We ran PBEsol+DMFT on manganese telluride (Cmc2₁, No. 36) (-2.4% equibiaxial strain in (100)) and found that its maximum long-time d-shell magnetic moment in the paramagnetic phase is 4.742 μ_B and its largest instantaneous d-electron local moment is 4.769 μ_B. When Sn₄GaZnRh₆ (P6/mmm, No. 191) (keeping the Co₆ZnGaSn₄ lattice) is calculated with PBEsol+DMFT, the maximum long-time d-shell magnetic moment in the paramagnetic phase is 0.083 μ_B, the largest instantaneous d-electron local moment is 1.134 μ_B and the ratio of the quasiparticle effective mass to the band mass is 1.102. When CuPdO₂ (C2/m, No. 12) (keeping the PdAgO₂ lattice) is calculated with PBEsol+DMFT, the maximum long-time d-shell magnetic moment in the paramagnetic phase is 0.130 μ_B, the largest instantaneous d-electron local moment is 1.158 μ_B and the ratio of the quasiparticle effective mass to the band mass is 1.069. When SnMnLi₂Se₄ (I4̄, No. 82) (+3% equibiaxial strain in (001)) is calculated with PBEsol+DMFT, the maximum long-time d-shell magnetic moment in the paramagnetic phase is 4.811 μ_B and the largest instantaneous d-electron local moment is 4.831 μ_B. When PtPdF₆ (R3̄, No. 148) (+0.5% uniaxial deformation along [0001]) is calculated with PBEsol+DMFT, the maximum long-time d-shell magnetic moment in the paramagnetic phase is 1.766 μ_B and the largest instantaneous d-electron local moment is 1.834 μ_B. When Cu₄CoFeTa₂ (Cmmm, No. 65) is calculated with PBEsol+DMFT, the maximum long-time d-shell magnetic moment in the paramagnetic phase is 0.141 μ_B, the largest instantaneous d-electron local moment is 1.727 μ_B and the ratio of the quasiparticle effective mass to the band mass is 1.095. When MoMgCl₆ (R3̄, No. 148) is calculated with PBEsol+DMFT, the maximum long-time d-shell magnetic moment in the paramagnetic phase is 1.845 μ_B, the largest instantaneous d-electron local moment is 2.272 μ_B and the ratio of the quasiparticle effective mass to the band mass is 3.828. When Al₃Cr₈C (P422, No. 89) is calculated with PBEsol+DMFT, the maximum long-time d-shell magnetic moment in the paramagnetic phase is 0.327 μ_B, the largest instantaneous d-electron local moment is 2.035 μ_B and the ratio of the quasiparticle effective mass to the band mass is 1.381. When molybdenum dinitride (P6̄m2, No. 187) (P = 8 GPa) is calculated with PBEsol+DMFT, the maximum long-time d-shell magnetic moment in the paramagnetic phase is 0.000 μ_B and the largest instantaneous d-electron local moment is 1.659 μ_B. When MoNb₃O₆ (R3, No. 146) is calculated with PBEsol+DMFT, the maximum long-time d-shell magnetic moment in the paramagnetic phase is 0.314 μ_B, the largest instantaneous d-electron local moment is 1.619 μ_B and the ratio of the quasiparticle effective mass to the band mass is 1.283. We ran PBEsol+DMFT on Mg2MnI6 (C2/m) and found that its maximum long-time d-shell magnetic moment in the paramagnetic phase is 4.871 μ_B and its largest instantaneous d-electron local moment is 4.884 μ_B. We ran PBEsol+DMFT on Ti₈CN (Fm3̄m, No. 225) and found that its maximum long-time d-shell magnetic moment in the paramagnetic phase is 0.505 μ_B, its largest instantaneous d-electron local moment is 1.740 μ_B and its ratio of the quasiparticle effective mass to the band mass is 1.336. We ran PBEsol+DMFT on Ru₂GaV (P4/mmm, No. 123) and found that its maximum long-time d-shell magnetic moment in the paramagnetic phase is 0.126 μ_B, its largest instantaneous d-electron local moment is 1.759 μ_B and its ratio of the quasiparticle effective mass to the band mass is 1.214. We ran PBEsol+DMFT on IrCoTa₂Zr₂Si₄ (C222, No. 21) and found that its maximum long-time d-shell magnetic moment in the paramagnetic phase is 0.419 μ_B, its largest instantaneous d-electron local moment is 1.450 μ_B and its ratio of the quasiparticle effective mass to the band mass is 1.178. When ordered RuGa₀.₅Al₀.₅ (Fm3̄m, No. 225) is calculated with PBEsol+DMFT, the maximum long-time d-shell magnetic moment in the paramagnetic phase is 0.150 μ_B, the largest instantaneous d-electron local moment is 1.437 μ_B and the ratio of the quasiparticle effective mass to the band mass is 1.220. We ran PBEsol+DMFT on Ti₂ZrYP₂ (I4mm, No. 107) and found that its maximum long-time d-shell magnetic moment in the paramagnetic phase is 0.234 μ_B, its largest instantaneous d-electron local moment is 1.645 μ_B and its ratio of the quasiparticle effective mass to the band mass is 1.171.